Computed values

Q: What does r2SCAN give for an O atom (bonded to 2 Ga and 2 Zn; 2.98 Å from the defect) at interstitial H (charge -1; as H on metal; nearest metals Zn at 1.6 Å, Zn at 1.8 Å, Ga at 3.0 Å, Zn at 3.4 Å and Zn at 3.4 Å) in amorphous InGaZnO4 cooled from the melt at 3 K/ps (remark: not checked against measurements; a learned potential made the glass; usually not the lowest form at this charge; includes a lasting rearrangement of the glass; without the cell's charged background, about 0.2 eV higher per unit of positive charge; with the core hole its sign may differ)?
A: The initial-state O 1s core-level binding energy shift relative to the O average in the defect-free film is 0.03 eV and the change in the atom's initial-state O 1s binding energy on introducing the defect is -0.01 eV.

Q: What does RPBE//r2SCAN+rVV10 give for the reaction Al* + Hacnac(g) → Al(acnac)* + H* (on O) (acnac = 4-iminopent-2-en-2-olate) at a top Al atom (originally bonded to 3 O) on bare α-Al2O3(0001) (1.37 nm² cell) (remark: not checked against measurements)?
A: The reaction energy for uptake of the ligand is -1.65 eV.

Q: What does HSE06 (relaxed in HSE06) give for F occupying the oxygen site in amorphous 2:2:1 In-Ga-Zn oxide (O site with O–In bonds of 2.05, 2.13 and 2.16 Å before defect formation, εF at the CBM, μ = ½E(F2) and ½E(O2)) (remark: a learned potential made the glass; not checked against measurements; one site in one model)?
A: The defect formation energy, q = +1 is -0.82 eV and the defect formation energy, q = -1 is -0.34 eV.

Q: What does PW6B95-D3(BJ)//ωB97X-D3(BJ) give for the reactant-side complex (gas-phase insertion, WOCl4 + SiH2 → WO(SiH2Cl)Cl3) (spin multiplicity 1) (remark: not checked against measurements)?
A: The ΔH(298 K) relative to separated reactants is -98.2 kJ mol⁻¹.

Q: What does HSE06 on r2SCAN+rVV10 geometries give for the nonpolar Pbcn phase of HfO2 with 3.12% of the cations replaced by Gd, 3.12% by Sc and 1.56% of the O atoms removed for charge neutrality (cell and ions relaxed to zero stress, single Hf30GdScO63 SQS cell) (remark: not checked against measurements; 4f levels left out)?
A: The top of the occupied states relative to that of the polar Pca2_1 phase, anion-aligned is -0.31 eV and the CBM position referenced to the CBM of the polar Pca21 phase, using anion alignment is -0.30 eV.

Q: What does optB88-vdW//rev-vdW-DF2 give for the reaction Rh(acac)(cod)* + O* → Rh(cyclo[CH2CH2CHCHCH2CHCHCH])(acac)* + OH* on Rh(111) (acac: acetylacetonate, cod: 1,5-cyclooctadiene) (remark: this method puts whole depositions too far uphill)?
A: The ΔE_rxn (species adsorbed separately) is 0.13 eV.

As measured, TaSi2 (P6222) has a work function of 4.71 eV (298 K).
Q: What does RPBE//rev-vdW-DF2 give for the (10-12) face of tantalum disilicide (TaSi2) (space group P6_422) (outer planes as cut: Ta/Ta/Si/Si at depths of 0.0/0.4/0.5/0.8 Å) (remark: not checked against measurements; the surface reconstructs far from this termination)?
A: The work function Φ is 3.93 eV.

Q: What does rev-vdW-DF2 with HSE06 band edges give for the Zn_i defect in anatase (titanium dioxide) (Δμi = 0 for all elements, relative to the elemental phases) (remark: a lower state may be missing; not checked against measurements)?
A: The defect formation enthalpy with the Fermi energy at midgap is -1.70 eV and the most stable charge state with the Fermi level at midgap is 2 e.

Task: estimate the B3LYP-D4/C-PCM result for the third transition state in the aqueous cleavage of the B-N bond of B(OH)2-NHB(NH2)2 (a cluster model of boron nitride) by acid hydrolysis with H3O⁺ (3 further explicit waters, etchant at 1 mol/L, associative path; at this point: B-N breaks).
Answer: B–N distance to the leaving group 1.913 Å and modulus of the imaginary frequency ωi 189 cm^-1

Q: What does LC-ωPBE-D3(BJ)/SMD//B3LYP-D4 give for aqueous Al-N scission with H2SO4 as the etching species (Al(OH)2(H2O)-NHAl(OH)2(H2O) cluster for AlN) (via initial addition of the incoming ligand to the metal, 1 M etchant as a preformed complex, 3 added explicit waters) (remark: this method missed its lab check; includes the metal's uptake of water; the metal may hold too few waters; forms with a further bridge, which can be much lower, were left out)?
A: The free energy of the pre-reaction complex with respect to the isolated reactants at 25 °C is -35.8 kJ mol⁻¹, the Gibbs free energy difference ΔG at 25 °C of transition state 1 (Al-O formation accompanied by H transfer) with respect to the sum of the isolated reactants is -25.7 kJ mol⁻¹, the G(intermediate) − G(separated reactants) at 25 °C (bond intact, new non-aqua ligand on the metal) is -94.5 kJ mol⁻¹, the ΔG_TS2 relative to the free reactants (Al-N breaking, T = 25 °C) is -2.3 kJ mol⁻¹ and the relative free energy of the product complex (PC) at 25 °C, with the sum of the isolated reactants set to zero is -94.8 kJ mol⁻¹.

Q: What does r2SCAN give for a regular C-C bond with added H near the interface of SiO2 on the polar faces of 4H-SiC (model 4) (1.1 Å into the 4H-SiC from interface 1, the Si face, (0001), of 4H-SiC against SiO2) (remark: one site in one model; the passivant doesn't stay bonded at the defect; the defect moves or rebonds away from this site; not checked against measurements)?
A: The reaction energy of defect passivation against molecular H2, with the Fermi level half the band gap above the 4H-SiC valence band edge (positive if endothermic, negative if exothermic) is 0.72 eV.

Q: What does LAK on r2SCAN geometries give for an O atom (bonded to 2 Ga and 1 Zn at 1.85 to 2.10 Å) in Ga-Zn-O in the amorphous phase (Ga:Zn at. ratio 1:1) (quenched structure 2, no defects) (remark: such values missed their lab check; a learned potential made the glass)?
A: The ¹⁷O QCC (C_Q) is 4.92 MHz.

Task: estimate the rev-vdW-DF2 on r2SCAN+rVV10 geometries result for the reaction Si-CH3 + NH3 → Si-NH2 + CH4 of one molecule with one Si-CH3 bond in low-k organosilicate glass (SiCOH) with a 1:1 CH3:Si ratio (Si22C22O33H66 supercell) (one site picked for a low-lying TS, d(Si–C) = 1.84 Å, attacked Si bound to 3 O + 1 C, leaving C to 3 H + 1 Si, ∠Si–C–X = 110°, 111°, 113°) (remark: the same calculation in r2SCAN+rVV10 missed its lab check on reaction energies; the glass is a bond-switching model).
Answer: energy of reaction (referenced to the free gas and pristine glass, with the byproduct desorbed to the gas phase, negative when favorable) -0.64 eV

Task: estimate the optB88-vdW//rev-vdW-DF2 result for N-N bond scission in adsorbed N2 to give 2 N* on Ir(111) (remark: the same calculation in rev-vdW-DF2 missed its lab check).
Answer: forward barrier Ea,fwd, referenced to the adsorbed reactant 2.54 eV and apparent activation barrier, referenced to the gas-phase reactant 1.94 eV

Task: estimate the transition-state theory on r2SCAN+rVV10 result for the reaction SiH4(g) → SiH3* + H* (dissociative adsorption) at the two atoms of one dimer (bare Si and bare Si) on bare Si(001)-2×1 surface with one C atom occupying the closest equivalent top-layer position that has no bond to the site (surface supercell of 2.36 nm²) (remark: this method missed its lab check on barriers).
Answer: log10 of the gas-surface reaction rate in s⁻¹ per free site at a reactant gas pressure of 1 Torr and 400 °C 3.9, log10 of the gas-surface reaction rate in s⁻¹ per free site at a reactant gas pressure of 1 Torr and 600 °C 3.7, log10 of the gas-surface reaction rate in s⁻¹ per free site at a reactant gas pressure of 1 Torr and 800 °C 3.6, log10 of the gas-surface reaction rate in s⁻¹ per free site at a reactant gas pressure of 1 Torr and 1000 °C 3.6, log10 of the surface reaction rate constant in s⁻¹, starting from the adsorbed state, at 400 °C 10.7 and log10 of the surface reaction rate constant in s⁻¹, starting from the adsorbed state, at 600 °C 10.9

Task: estimate the rev-vdW-DF2 result for solid Sn(C6H12NS2)2(C4H9)2 (C6H12NS2 has SMILES CCCCN(C)C(=S)[S-], C4H9 has SMILES [CH2-]CCC) (molecular crystal, sp. gr. C2/c, Z(primitive) = 2) (remark: this method missed its lab check on differences between like compounds).
Answer: ΔE_ZPE (gas minus crystal) -3.8 kJ mol⁻¹